Computed values

According to HISS, Rb$_{4}$I$_{3}$BrF$_{4}$ (Amm2, #38) has a theoretical bandgap of 3.23 eV.
According to r2SCAN+D4+SOC, Cd$_{4}$STe$_{3}$ (I$\bar{4}$2m, #121) has a formation energy from the elements of -0.60 eV atom⁻¹.
According to DFT-HSE06, Cu2SiS3 (Cmc21) (-1% biaxial strain in the (001) plane) has a unit-cell edge length a of 10.90 angstrom, a lattice parameter b of 6.360 angstrom, a c-axis length of 6.093 angstrom, a density of 3.951 g/cm^3, an average nearest-neighbour interatomic distance of 2.168 angstrom and a shortest Si nearest-neighbour distance of 2.083 angstrom. Measurements on Cu2SiS3 (high-temperature form, Cmc21) find a = 3.684, c = 6.004 Å (298 K, on the paper's own axes). Measurements on unstrained Cu2SiS3 (high-temperature form, Cmc21) find a density of 3.81 g/cm³.
According to DFT-PBEsol, Ga3AlPAs3 (R3m) (at 2 GPa) (remark: without LO-TO splitting) has a maximum zone-center phonon frequency (no LO-TO splitting) of 387 cm-1.
According to DFT-r2SCAN, Cd$_{5}$SeTe$_{4}$ (R3m, #160) ((0001) plane strained biaxially by -2%) has a strain energy E$_{s}$ of 6.332 meV per atom and an average in-plane stress (σ$_{xx}$ + σ$_{yy}$)/2 (tensile > 0) of -1.522 GPa.
At the DFT-HSE06 level, Ni$_{2}$PdS$_{4}$ (Cmmm, #65) (at 6 GPa) (remark: without LO-TO splitting) shows a maximum zone-center phonon frequency (no LO-TO splitting) of 359 cm-1.
According to PET-MAD-S 1.6+D3(BJ) (machine-learned potential), GaBr$_{2}$I (P$\bar{1}$, #2) (at 4 GPa) (remark: without LO-TO splitting) has a maximum zone-center phonon frequency (no LO-TO splitting) of 324 cm-1.
At the DFT-r2SCAN level, BaNiPF (P4/nmm) (+1.6% biaxial strain in the (001) plane) shows an average DOS within approximately ±0.2 eV of the Fermi level of 0.371 states/eV per atom, a strain energy E$_{s}$ of 2.255 meV per atom and an average in-plane stress (σ$_{xx}$ + σ$_{yy}$)/2 (tensile > 0) of 1.489 GPa.
According to WC, IrRu$_{3}$ (P6$_{3}$/mmc, #194) has a cell volume per atom of 13.6 A^3/atom.
According to SevenNet-l3i5 (machine-learned potential), Mo$_{2}$TiSi$_{3}$ (Amm2, #38) has a cell volume per atom of 14.2 A^3/atom.
According to N12, Au$_{2}$Al (P2$_{1}$/m, #11) has a theoretical bandgap of 0.00 eV. Experimentally, Au2Al (phase not stated) has a band gap of 0 eV (metallic, no gap).
According to DFT-r2SCAN, ZrPt$_{3}$B (Pm$\bar{3}$m, #221) has a formation energy from the elements of -0.48 eV atom⁻¹.
According to WC, BeLi$_{2}$Cl$_{4}$ (I$\bar{4}$2m, #121) has a theoretical direct gap E$_{g}$,dir of 6.273 eV.
At the DFT-r2SCAN level, TiTa2C2 (Immm) shows a density of 11.32 g/cm^3, an average nearest-neighbour interatomic distance of 2.155 angstrom, a unit-cell edge length a of 3.134 angstrom, a lattice parameter b of 4.358 angstrom, a c-axis length of 9.315 angstrom and a mean distance between the tantalum site and the 4 closest atoms of 2.165 angstrom.
According to DFT-r2SCAN, V$_{6}$RhPd (Pm$\bar{3}$, #200) has a formation energy from the elements of -0.25 eV atom⁻¹.
According to DFT-r2SCAN, KSrHgAs (F-43m) has a formation energy from the elements of -0.73 eV atom⁻¹.